| formula | case | method | remark | result |
|---|---|---|---|---|
| otherwise Cl-terminated Si(001)-(2×1) | reaction H* + H* → H2(g) (recombinative desorption) at the two atoms of one dimer (Si-H and Si-H), 2.36 nm² cell | transition-state theory on HSE06-D3(BJ)//r2SCAN+rVV10 with a CCSD(T) cluster correction | r2SCAN+rVV10 missed its lab check on barriers | log10[k(400 °C)/s⁻¹] -7.5; log10[k(600 °C)/s⁻¹] -2.7; log10[k(800 °C)/s⁻¹] 0.3; log10[k(1000 °C)/s⁻¹] 2.4 |
| H-covered GaN(0001), with one In atom in the nearest like top site that isn't bonded to the site | reaction H* + H* → H2(g) (recombinative desorption) at two neighbouring top atoms (Ga-H and Ga-H), H on three top atoms in four, 1.05 nm² cell | transition-state theory on rev-vdW-DF2//r2SCAN+rVV10 | r2SCAN+rVV10 missed its lab check on barriers | log10[k(700 °C)/s⁻¹] 2.2; log10[k(900 °C)/s⁻¹] 4.3; log10[k(1100 °C)/s⁻¹] 5.8 |
| α-cristobalite SiO2(101) with 4.9 single silanols per nm² | reaction O-H* + TiI4 → O-TiI3* + HI (first ligand exchange), 1.63 nm² cell | transition-state theory on HSE06-D3(BJ)//r2SCAN+rVV10 with a ωB97M-V cluster correction | r2SCAN+rVV10 missed its lab check on barriers | base-10 log of the elementary-step rate constant, in s⁻¹, from the adsorbed initial state at 300 °C 6.4; base-10 log of the elementary-step rate constant, in s⁻¹, from the adsorbed initial state at 400 °C 7.2 |
| Ge(110) with a single hydrogen atom chemisorbed on each first-layer germanium atom | etch step (*Ge)(*GeH)2GeH + HF(g) + H2O(g) → (*Ge)(*GeH)2GeF + H2(g) + H2O(g) (HF replacing H, with H2O as the proton's relay), 1.36 nm² cell | transition-state theory on rev-vdW-DF2//r2SCAN+rVV10 | r2SCAN+rVV10 missed its lab check on barriers | log base 10 of the per-second reaction rate constant of the adsorbed species at 25 °C -9.8; log base 10 of the per-second reaction rate constant of the adsorbed species at 250 °C -0.9; log base 10 of the per-second reaction rate constant of the adsorbed species at 600 °C 3.7 |
| otherwise unpassivated Ge(001)-(2×1) | reaction Cl* + H* → HCl(g) (recombinative desorption) at the two atoms of one dimer (Ge-Cl and Sn-H), 2.56 nm² cell | transition-state theory on rev-vdW-DF2//r2SCAN+rVV10 | r2SCAN+rVV10 missed its lab check on barriers; the products lie above the transition state | log10[k(300 °C)/s⁻¹] 2.7; log10[k(400 °C)/s⁻¹] 4.3; log10[k(500 °C)/s⁻¹] 5.4 |
| H-terminated Si(110) (except at the reaction site) | reaction Si2H5* + H* → SiH2* + SiH4(g) (elimination from an adsorbed fragment; the group's SiH3 leaves with the other site's H, and its Si atom bonds to that site) at two bonded surface atoms (Ge-Si2H5 and Ge-H), 1.25 nm² cell | transition-state theory on HSE06-D3(BJ)//r2SCAN+rVV10 with a ωB97M-V cluster correction | not checked against measurements; a lower path may exist | lg(k/s⁻¹) for passage through the transition state at 400 °C -5.7; lg(k/s⁻¹) for passage through the transition state at 600 °C -1.2; lg(k/s⁻¹) for passage through the transition state at 800 °C 1.7; lg(k/s⁻¹) for passage through the transition state at 1000 °C 3.6 |
| H-precovered Si(001)-(2×1), reaction site excepted, with one As atom as the nearest non-bonded top-layer neighbour of like type | reaction Cl* + H* → HCl(g) (recombinative desorption) at neighbouring atoms of two dimers in one row (Si-Cl and Si-H), no H on As, 2.36 nm² cell | transition-state theory on RPBE//r2SCAN+rVV10 | r2SCAN+rVV10 missed its lab check on barriers; the products lie above the transition state | log10[k(400 °C)/s⁻¹] -6.0; log10[k(600 °C)/s⁻¹] -1.4; log10[k(800 °C)/s⁻¹] 1.5; log10[k(1000 °C)/s⁻¹] 3.5 |
| amorphous Al2O3 surface with 7.2 fluorine atoms per square nanometer | etch step HF(g) → F (on 1 Al) + H (on 1 O) (HF splitting its H-F bond, starting over Al and O), 1.11 nm² cell | transition-state theory on r2SCAN+rVV10 | not checked against measurements; one patch of a glass that a learned potential made; the surface is metastable, as it has a lower form | log base 10 of the per-second reaction rate constant of the adsorbed species at 25 °C 6.8; log base 10 of the per-second reaction rate constant of the adsorbed species at 250 °C 9.5; log base 10 of the per-second reaction rate constant of the adsorbed species at 600 °C 11.0 |
| hydroxylated monoclinic HfO2(-111), with 2.3 terminal OH and 2.3 bridging OH per nm² | reaction Mo(CO)6 → Mo(CO)5* + CO (neutral ligand's displacement), 1.31 nm² cell | transition-state theory on HSE06-D3(BJ)//r2SCAN+rVV10 | not checked against measurements; a more strongly bound state lies off this path; the barrier may be largely the molecule's release from another site | log10[k(100 °C)/s⁻¹], starting from the adsorbed state -2.8; log10[k(200 °C)/s⁻¹], starting from the adsorbed state 0.5; log10[k(300 °C)/s⁻¹], starting from the adsorbed state 2.6; log10[k(400 °C)/s⁻¹], starting from the adsorbed state 4.2 |
| a-Si2N2O (1.7 NH2 nm⁻², 3.4 OH nm⁻², 3.4 NH nm⁻²) | etch step (*NH)2(*O)SiF + HF(g) + H2O(g) → (*NH)(*O)SiF2 + *NH2 + H2O(g) (HF breaking the Si-N back bond, with H2O as the proton's relay), at the Si that starts bonded to F at 1.59, O at 1.64, N at 1.69 and N at 1.71 Å, whose 1.71 Å bond breaks, 1.18 nm² cell | transition-state theory on RPBE//r2SCAN+rVV10 | r2SCAN+rVV10 missed its lab check on barriers; its edge-sharing tetrahedra may be unusually reactive; one patch of a glass that a learned potential made; one site of one small amorphous model; the surface is metastable, as it has a lower form | log base 10 of the per-second reaction rate constant of the adsorbed species at 25 °C -7.9; log base 10 of the per-second reaction rate constant of the adsorbed species at 250 °C 0.3; log base 10 of the per-second reaction rate constant of the adsorbed species at 600 °C 4.6 |
| amorphous InGaZnO4 with 6.9 OH/nm² | reaction O-AlCl2* + H2O → O-AlCl(OH)* + HCl (co-reactant's ligand exchange; following O-H* + AlCl3 → O-AlCl2* + HCl; the grafted Al is bonded to one O and one OH of the surface), 1.16 nm² cell | transition-state theory on r2SCAN+rVV10 | this method missed its lab check on barriers; a higher saddle may lie on the way; one patch of a glass that a learned potential made; the barrier may be largely the molecule's release from another site; the products lie above the transition state | log10[k(400 °C)/s⁻¹], starting from the adsorbed state 6.2 |
| HfF4(100) slab | ligand transfer F* + Hacac → acac* + HF, which hands acac to a top Hf atom (originally bonded to 6 F), 1.52 nm² cell | transition-state theory on HSE06-D3(BJ)//r2SCAN+rVV10 | r2SCAN+rVV10 missed its lab check on barriers; the products lie above the transition state | log10 of the kinetic constant in s⁻¹ for the adsorbed molecule passing over the barrier at 150 °C 6.3; log10 of the kinetic constant in s⁻¹ for the adsorbed molecule passing over the barrier at 250 °C 7.5; log10 of the kinetic constant in s⁻¹ for the adsorbed molecule passing over the barrier at 350 °C 8.4 |
| clean Ru(0001) | reaction H2O → OH* + H* (dissociative adsorption), 1.01 nm² cell | transition-state theory on r2SCAN+rVV10 | this method missed its lab check on barriers | log10[k(300 °C)/s⁻¹], starting from the adsorbed state 6.6; log10[k(400 °C)/s⁻¹], starting from the adsorbed state 7.5 |
| β-Si3N4(0001) with 6.0 surface NH2 and 6.0 surface NH species per square nanometre | reaction N-H* + HfCp(NMe2)3 → N-Hf(NMe2)3* + CpH (first ligand exchange), 1.50 nm² cell | transition-state theory on HSE06-D3(BJ)//r2SCAN+rVV10 | r2SCAN+rVV10 missed its lab check on barriers; a higher saddle may lie on the way | log10[k(100 °C)/s⁻¹], starting from the adsorbed state -12.6; log10[k(200 °C)/s⁻¹], starting from the adsorbed state -7.2; log10[k(300 °C)/s⁻¹], starting from the adsorbed state -3.6; log10[k(400 °C)/s⁻¹], starting from the adsorbed state -1.1 |